First-principles data

Within SOGGA, double perovskite OsFeCa<sub>2</sub>O<sub>6</sub>(010) surface (slab thickness = 11.0 Å) (remark: doubtful) is found to have a magnetization M of 0.20 μ_B/atom.

A neutral Cu vacancy in K2CuP (space group Cmcm) (32-atom cell) was studied in EV93, where its theoretical largest eigenvalue gap in the neighborhood of the Fermi level equals 0.999 eV and its theoretical energy of the lowest unoccupied state relative to the highest occupied state equals 0.089 eV.

Within HSE12, AuYSi(10-10) surface (space group P-62m, No. 189) (slab thickness = 18.0 Å) is found to have an electron work function of 2.84 eV.

Within r2SCAN meta-GGA, Al substituting for Sn (site 2 of 2) in ZrNbSn2S8 (space group Pm) (1 in 8) (remark: doubtful: it includes the strain energy of another functional's geometry) is found to have a ΔE<sub>sub</sub> of -1.57 eV.

Within WC, Au-site In (InAu) in AuPd<sub>3</sub>Ca<sub>2</sub>Si<sub>4</sub> (space group P-4m2, No. 115) (1 out of 4) is found to have a mean density of states in a window of roughly ±0.4 eV centred on E<sub>F</sub> of 0.443 states/eV per atom.

Within GGA-PBEsol, the (11-20) surface of CeAgGe (space group P63mc) (4.5 Å film) is found to have a magnetization M of 0.30 μ_B/atom.

A sheet of In2SeS (space group P63mc) (2 layers) was studied in HSE06+D3, where its theoretical direct gap E<sub>g</sub>,dir equals 2.114 eV and its harmonic mean of the directional hole effective masses equals 6.616 m₀.

LiNa<sub>3</sub>K<sub>8</sub>P<sub>4</sub> (space group Imm2, No. 44) was studied in DFT-LDA (remark: doubtful: it includes the strain energy of another functional's geometry), where its ΔH<sub>mix</sub> relative to K<sub>2</sub>NaP (P63/mmc) and K<sub>2</sub>LiP (P63/mmc) equals 5.041 meV per atom.

Within MACE-MPA-0+D3(BJ) (machine-learned potential), O-site P (PO) (site 2 of 4) in BiIO<sub>4</sub> (space group Pca2<sub>1</sub>, No. 29) (1 out of 16) is found to have a ΔE<sub>sub</sub> of 4.04 eV.

Within MACE-MPA-0 (machine-learned potential), Zr<sub>2</sub>HfS<sub>3</sub>Se<sub>3</sub> (space group Cm, No. 8) (remark: doubtful: it includes the strain energy of another functional's geometry) is found to have a heat of formation of -1.44 eV per atom.

HgMg<sub>3</sub>TeSe<sub>3</sub> (space group R3m, No. 160) was studied in mBEEF, where its atomic volume equals 28.6 Å³ per atom.

A neutral H vacancy in KCuH2 (space group I-42d) (32-atom cell, from the pure elements) was studied in SevenNet-l3i5 (machine-learned potential), where its formation energy equals 0.47 eV.

Within DFT-LDA, Al<sub>2</sub>ScSi (space group I-4m2, No. 119) is found to have a mean density of states in a window of roughly ±0.4 eV centred on E<sub>F</sub> of 0.365 states/eV per atom.

Within GGA-PBEsol, a neutral vacant La site (VLa) (next to 9 Te) in La<sub>4</sub>SbTe<sub>7</sub> (space group P-4m2, No. 115) (24-atom cell, chemical potentials of the pure elements) is found to have a formation energy of 5.58 eV.

Within r2SCAN meta-GGA, a (110)-cut slab of PdCoTiZr (~8 Å thick, indexed on the ordered crystal's axes, outermost Co replaced by Fe) is found to have a mean density of states in a window of roughly ±0.2 eV centred on E<sub>F</sub> of 0.771 states/eV per atom.

Within r2SCAN+D3(BJ), In<sub>2</sub>IrO<sub>6</sub>(001) surface (space group P4<sub>2</sub>/mnm, No. 136) (slab thickness = 9.8 Å) is found to have an ionization potential (IP) of 4.70 eV.

Within r2SCAN meta-GGA, Se substituting for S in AuAg2S2 (space group I4/mmm) (1 in 10) (remark: doubtful: it includes the strain energy of another functional's geometry) is found to have a ΔE<sub>sub</sub> of 0.11 eV.

Ce substituting for Y (site 1 of 2) in cubic Y2O3 (space group Ia-3) (1 in 16) was studied in r2SCAN meta-GGA, where its total spin moment per cell equals 1 μB and its maximum atom-resolved spin moment equals 0.915 μB.

Within GGA-PBEsol, HgSbAs(11-20) surface (space group R3m, No. 160) (slab thickness = 3.9 Å) is found to have a mean density of states in a window of roughly ±0.2 eV centred on E<sub>F</sub> of 0.353 states/eV per atom.

Al<sub>2</sub>B<sub>2</sub>N<sub>3</sub>As(010) surface (space group Cm, No. 8) (slab thickness = 6.6 Å) was studied in GGA-PBEsol, where its electron affinity equals 3.55 eV.

ZnBa(11-20) surface (space group P6<sub>3</sub>/mmc, No. 194) (slab thickness = 11.5 Å) was studied in BEEF-vdW, where its electron work function equals 2.81 eV.

Within GGA-PBEsol, MgSr<sub>5</sub>(10-10) surface (space group R32, No. 155) (slab thickness = 4.0 Å) is found to have a mean nearest-neighbour distance of 3.824 angstrom, a slab thickness between the outermost nuclei of 2.556 angstrom and a shortest interatomic distance of 3.652 angstrom.

Y-site Zr (ZrY) in TlYSeTe (space group R3m, No. 160) (1 out of 7) was studied in HISS, where its theoretical energy of the lowest unoccupied state relative to the highest occupied state equals 1.000 eV, its total spin moment per cell equals 1 μB and its maximum atom-resolved spin moment equals 0.632 μB.

Within HSE06 hybrid DFT, neutral antisite Se on the S sublattice (SeS) in Pb<sub>7</sub>S<sub>2</sub>Se<sub>2</sub>Te<sub>3</sub> (space group C2/m, No. 12) (42-atom cell, chemical potentials of the pure elements) is found to have a formation energy of -0.12 eV.

Within HSE06 hybrid DFT, SnGaAl<sub>4</sub>La<sub>3</sub>O<sub>14</sub> (space group C2, No. 5) is found to have a heat of formation of -3.07 eV per atom.

InRh<sub>2</sub>Nb<sub>2</sub>Sb (space group I-42d, No. 122) was studied in PET-OMAD-S (machine-learned potential), where its shear modulus (VRH average) equals 65.98 GPa, its Young's modulus (Voigt–Reuss–Hill average) equals 173.2 GPa, its elastic constant C<sub>11</sub> equals 242.3 GPa, its elastic constant C<sub>12</sub> equals 112.5 GPa, its elastic constant C<sub>13</sub> equals 109.0 GPa and its elastic constant C<sub>33</sub> equals 241.2 GPa.

Ba-site Ta (TaBa) in rhombohedral BiBaO<sub>3</sub> (space group R-3, No. 148) (1 out of 8) was studied in GGA-PBEsol, where its ΔE<sub>sub</sub> equals -1.43 eV.

Within optB88-vdW, a neutral Cr vacancy in CrAlF6 (space group P-31c) (48-atom cell, from the pure elements) (remark: doubtful: it includes the strain energy of another functional's geometry) is found to have a formation energy of 11.05 eV.

The (11-20) surface of Sc4C2SbTe (space group P-6m2) (8.6 Å film) was studied in TM (remark: doubtful: it includes the strain energy of another functional's geometry), where its surface energy equals 1.50 J/m^2.

Cl-site F (FCl) in a sheet of ZrSe<sub>2</sub>Cl<sub>2</sub> (x_F = 25%) was studied in TPSS (remark: doubtful), where its electron affinity equals 4.28 eV.

Within r2SCAN meta-GGA, the (100) surface of BaPtNiAl5 (space group Imm2) (8.2 Å film) is found to have a mean nearest-neighbour distance of 2.542 angstrom, a slab thickness between the outermost nuclei of 6.658 angstrom and a shortest interatomic distance of 2.296 angstrom.

A neutral vacant Mg site (VMg) (next to 6 Mg, 4 Sc and 2 Zr) in Zr<sub>2</sub>ScMg<sub>3</sub> (space group C2/m, No. 12) (36-atom cell, chemical potentials of the pure elements) was studied in PET-MAD-S 1.6 (machine-learned potential), where its formation energy equals 1.47 eV.